Calculated properties

compound & space group & case & functional & remark & result \\
\hline
gaseous Si(SiH3)F3⁻ & - & doublet, anion of: trifluoro(silyl)silane & ωB97X-D3(BJ) & the ion is at best metastable & largest F-Si-Si angle (at the central atom) 150 degrees \\
bare Mo(110) & - & reaction GaCl3 → GaCl2* + Cl* at a full inhibitor layer of butanethiol (bound by BuSH → C4H9S* + ½ H2; 5.9 per nm²), less one molecule per cell,, 1.54 nm² cell & optB88-vdW//r2SCAN+rVV10 & not checked against measurements; other bonds change too; the inhibitors move aside, over an unknown barrier & reaction energy from the separated reactants to the adsorbed products -2.93 eV \\
isolated Cu⁰–Lu⁰ atom pair & - & lowest electronic state found, relative to the separate atoms & scalar-relativistic r2SCAN & not checked against measurements & interatomic potential at 0.8 Å 396.2 eV; interatomic potential at 0.9 Å 230.3 eV; interatomic potential at 1 Å 138.3 eV; interatomic potential at 1.1 Å 84.27 eV; interatomic potential at 1.2 Å 51.51 eV; interatomic potential at 1.3 Å 31.42 eV \\
tetragonal (P42/nmc) HfO2:Gd with Gd at a cation-site fraction of 6.25% and compensating V_O at an O-site fraction of 1.56% & - & clamped to the polar phase's (001) plane at +3% biaxial strain, in its own lowest orientation, one quasi-random Hf30Gd2O63 cell & DFT-PBEsol & not checked against measurements; the tetragonal cell is distorted, and is tetragonal only on average & smallest pseudocubic lattice constant 5.058 Å; intermediate pseudocubic lattice parameter 5.187 Å; longest pseudocubic lattice parameter 5.404 Å \\
tetragonal (P42/nmc) Hf0.5Zr0.5O2 with Zn on 3.12% of the cation sites and compensating vacancies on 1.56% of the O sites & - & clamped to the polar phase's (001) plane at 0% biaxial strain, in its own lowest orientation, one quasi-random Zr16Hf15ZnO63 cell & r2SCAN+rVV10 & - & unit-cell volume per cation site 33.48 Å^3; average biaxial film stress σ_f (compressive negative) 0.5 GPa \\
rearranged form of bare monoclinic HfO2(001), after replacing 0.9 O per nm² by S & - & 1.05 nm² cell & RPBE//r2SCAN+rVV10 & - & change in the vacuum level from the unmodified surface, with potentials aligned deep in the slab 0.14 eV \\
reaction AlH2(Me-amd)* → AlH(Me-amd)* + H* on Cu(111) & - & Me-amd: N,N'-dimethylacetamidinate & r2SCAN+rVV10//rev-vdW-DF2 & the same calculation in rev-vdW-DF2 missed its lab check; no saddle, as the path falls straight to the products; a reactant or product has no intact minimum & E_a,app along the proposed path (gas-phase reactant as reference) -2.08 eV \\
a single Rh adatom on Rh(111) with Cr in a quarter of its top layer & - & - & DFT-PBEsol & not checked against measurements; the added element's arrangement is assumed & lowest hopping diffusion barrier 0.810 eV \\
cubic titanium monocarbide & Fm-3m & Cu impurity, rich limits set by the pure elements or spontaneous vacancies, ignoring other compounds & optB86b-vdW on r2SCAN geometries & the same calculation in r2SCAN missed its lab check & equilibrium activation energy Q for diffusion via C vacancies in the Ti-rich limit, measured from its lowest-energy site 2.62 eV; equilibrium activation energy for diffusion by the C vacancy mechanism, relative to its most stable site (C-rich limit) 3.48 eV \\
a-InGaZnO4 cooled at a rate of 270 × 10¹² K/s & - & O atom (bonded to 1 In, 1 Ga and 2 Zn at 1.86 to 2.31 Å), defect-free, quenched sample 8 & r2SCAN with semicore states & such values missed their lab check; a learned potential made the glass & ¹⁷O quadrupolar coupling constant C_Q -3.14 MHz \\
a-HfO2/a-SiO2 stack & - & Si atom (bonded to 4 O at 1.60 to 1.65 Å; 3.4 Å from the defect's centre; 2.3 Å into the amorphous SiO2 from the interface) at interstitial H (charge +1; 2.1 Å into the amorphous SiO2 from the interface) in a stack & r2SCAN ΔSCF on HSE06 geometries & atoms' shifts narrowly missed their lab check; one small model of the interface; the frozen core made Si's shifts 12% too large in test molecules; not converged with the cell's size & Si 2p core-level shift relative to the same atom in the defect-free structure 0.26 eV \\
the gas-phase dissociation AsBr⁺ → As + Br⁺ & - & - & ωB97M-V//ωB97X-D3(BJ) & not checked against measurements & reaction energy for dissociation at 0 K 5.58 eV \\
CuAu-I ordered InGaAs2 & P-4m2 & Si on Ga's site, an ordered alloy, in its lowest form at each charge & DFT-HSE06 & not checked against measurements & relaxation volume ΔV_rel of the +1 charge state, Fermi energy at the valence band edge -2.6 Å^3; Ω_rel for q = +1 with E_F at the conduction-band minimum 14.0 Å^3; strain derivative of the defect formation energy, dE_f/dε, for biaxial tension in the (001) plane, q = +1, E_F at the VBM -16 meV/%; slope of defect formation energy vs. tensile strain, uniaxial stress loading along tetragonal [100], charge +1, Fermi level at VBM -8 meV/% \\
borophosphosilicate glass with a 3:2:14 molar ratio of boron to phosphorus to silicon (model composition Si28B6P4O75) & - & reaction Si-O + H2 → Si-H + H-O of one molecule with one Si-O bond, at one 1.62 Å bond picked for a low product, with the attacked Si bonded to 4 O, and the leaving O to 1 B and 1 Si at an angle of 121° to the bond & r2SCAN+rVV10 & barely checked against measurements; the glass is a bond-switching model; other bonds change too; probably about 0.2 eV too low, to judge by coupled cluster on molecules & activation energy E_a from the lowest-energy pre-reaction state at the bond 2.22 eV \\
aqueous [Zn(C2H7NO)(OH)(H2O)]⁺ & - & distorted tetrahedral, singlet, ligand bound by 1 alcohol OH and 1 amine N, protonated at coordinated alcohol O; ligand, in any protonation state: ethanolamine & ωB97M-V/SMD//B3LYP-D4 with no outer waters & - & ε_HOMO -10.461 eV; LUMO eigenvalue (state may have diffuse character) 0.492 eV; ΔE_solv (continuum model) -332.7 kJ/mol; μ about the COM 8.59 D \\
bare Ru(0001) & - & reaction Ru(chd)(CO)3 → C9H7O3Ru* + H* (by C-H scission; Ru(chd)(CO)3 = tricarbonyl(1,3-cyclohexadiene)ruthenium) at a full inhibitor layer of butanal (bound by butanal → C4H7O* + ½ H2; 3.8 per nm²), less one molecule per cell,, 1.57 nm² cell & r2SCAN+rVV10 & an unconfirmed saddle; the inhibitors move aside, over an unknown barrier & reacting C-H distance at the transition state 1.37 Å; reacting H-Ru distance at the transition state 1.77 Å; reacting C-Ru distance at the transition state 2.22 Å \\
Ru substituting for Sc at the Σ5 (310)[001] symmetric tilt grain boundary in L1_2-Al3Sc & - & substituting for Sc 2.8 Å from the boundary plane, one solute atom per 1.06 nm² & DFT-r2SCAN & not checked against measurements & E_seg relative to a substitutional site in bulk Al3Sc (negative if bound) -0.77 eV \\
the gas-phase reaction Si(CH2SiMe3)(OMe)3 → Si(OMe)3 + CH2SiMe3 & - & - & a collision-limit estimate on r2SCAN-D4//PBE0-D3(BJ) & not checked against measurements & log10 of an upper bound on the high-pressure rate constant in s⁻¹ at 200 °C -21.0; log10 of an upper bound on the high-pressure rate constant in s⁻¹ at 300 °C -13.7; log10 of an upper bound on the high-pressure rate constant in s⁻¹ at 400 °C -8.6 \\
amorphous SiO2 of low density & - & reaction Si-O + HF → Si-F + H-O of one molecule with one Si-O bond, at one 1.61 Å bond picked as typical, with the attacked Si bonded to 4 O, and the leaving O to 2 Si at an angle of 146° to the bond & r2SCAN+rVV10 & this method missed its lab check on reaction energies; the glass is a bond-switching model; the attacked bond doesn't fully break & reaction energy relative to the gas-phase molecule and the pristine glass (negative = exothermic) 0.19 eV \\
amorphous In-Zn mixed oxide with a molar In-to-Zn ratio of 1:2 & - & O atom (bonded to 2 In and 2 Zn at 1.92 to 2.20 Å), defect-free, quenched sample 2 & LAK on r2SCAN geometries & such values missed their lab check; a learned potential made the glass & ¹⁷O quadrupolar coupling constant C_Q -3.67 MHz \\
gas-phase reaction Cd(OH) → Cd + OH & - & - & a collision-limit estimate on ωB97M-V//PBE0-D3(BJ) & not checked against measurements & log10 of an upper bound on the high-pressure rate constant in s⁻¹ at 200 °C -1.0; log10 of an upper bound on the high-pressure rate constant in s⁻¹ at 300 °C 1.7; log10 of an upper bound on the high-pressure rate constant in s⁻¹ at 400 °C 3.6 \\
4H-silicon carbide & - & migration of the Ga_Si–V_Si pair, path: the lowest for long-range travel within one plane, charge -1 & DFT-HSE06 & a rival form or path lies close; the pair may not be bound; the supercell may bias an open shell's anisotropy; not checked against measurements & lowest principal component of the activation elastic dipole tensor, transition state minus the orientation average of the ground state (positive if the crystal expands) 6.0 eV; second-largest eigenvalue of the migration dipole tensor P_sad − ⟨P_gs⟩, ground state averaged over its orientations, positive sign for dilation 8.6 eV; max. principal value of the migration dipole tensor, transition state minus orientational average of the ground state (> 0 for expansion) 33.1 eV \\
Cu native-oxide surrogate, Cu2O(100) with 5.6 bridging OH per square nanometer & - & reaction C6H11* + H2O → C6H12O + H* at a full inhibitor layer of 3-hexyne (bound by hexyne + H* → C6H11*; 2.8 per nm²), 1.43 nm² cell & r2SCAN+rVV10 & this method missed its lab check on layers' densities and losses & reaction energy from the separated reactants to the adsorbed products -0.55 eV; reaction energy to the fully separated products, referenced to the separated reactants 1.46 eV; reaction energy including product desorption, relative to the separated reactants, with the surface annealed 0.56 eV; desorption energy E_des of the gas-phase product 2.01 eV \\
amorphous In-Zn mixed oxide with a molar In-to-Zn ratio of 1:3 & - & In atom (bonded to 4 O and 1 H; to 5 O without the defect; 1.86 Å from the defect) at an O vacancy holding one H (charge +1; as H on metal; the missing O was bonded to 1 In and 3 Zn; nearest metals Zn at 1.9 Å, In at 2.1 Å, Zn at 2.3 Å, Zn at 2.8 Å and Zn at 3.2 Å) & DFT-r2SCAN & not checked against measurements; a learned potential made the glass; without the cell's charged background, about 0.2 eV higher per unit of positive charge; with the core hole its sign may differ & initial-state contribution to the In 1s binding energy shift from the average over In atoms in the defect-free film 0.48 eV; change in the atom's initial-state In 1s binding energy on introducing the defect 0.38 eV \\